At the r2SCAN+D3(BJ) level, NbSe2H (R3m) shows a bulk modulus of 54 GPa.
At the LDA level, ZrHfO4 (I41/a) shows an average volume per atom of 10.7 Å^3/atom.
According to PET-OMat-S (machine-learned potential), CaHfSb2 (R-3m) has an average volume per atom of 28.1 Å^3/atom.
According to LDA, SnSeS (P3m1) (3 + 3 superlattice) has an average volume per atom of 23.2 Å^3/atom.